DFT results

compound; case; theory; remark; result
fluorinated anatase TiO2(101), with 5.2 terminal F and 5.2 bridging F per nm²; recoil ejection of F from the surface, T = 0 K, cell area A = 1.16 nm², E_recoil = 6.392 eV, outward and ⊥ surface, outermost F bound to 1 surface Ti, single trajectory; r²SCAN molecular dynamics; -; "rise of the F (at 7.02 fs) 0.53 Å; rise of the F (at 15.72 fs) 1.06 Å; rise of the F (at 27.25 fs) 1.58 Å; rise of the F (at 39.7 fs) 2.02 Å; rise of the F (at 57.43 fs) 2.53 Å"
initially bare amorphous InGaZnO4, then modified (added HF: 3.4 per nm²); recoil ejection of F from the surface, kick along the outward normal to the F atom, which has 1 F-In bond to the surface and lies 0.90 Å below the highest atom, 1.16 nm² cell at 0 K, one trajectory after a recoil of 6.529 eV; r²SCAN molecular dynamics; "the fragment may still share charge with the slab where its flight was stopped; a learned potential made the glass"; "rise of the F (at 62.66 fs) 3.53 Å; rise of the F (at 76.16 fs) 4.05 Å"
reconstructed amorphous HfO2 with F; recoil ejection of F from the surface, T = 0 K, cell area A = 1.19 nm², E_recoil = 7.929 eV, outward and ⊥ surface, outermost F bound to 1 surface Hf, single trajectory; r²SCAN molecular dynamics; "the fragment may still share charge with the slab where its flight was stopped; a learned potential made the glass"; "rise of the F (at 6.23 fs) 0.54 Å; rise of the F (at 13.47 fs) 1.07 Å; rise of the F (at 20.51 fs) 1.51 Å; rise of the F (at 30.24 fs) 2.04 Å; rise of the F (at 41.34 fs) 2.58 Å; rise of the F (at 51.42 fs) 3.03 Å"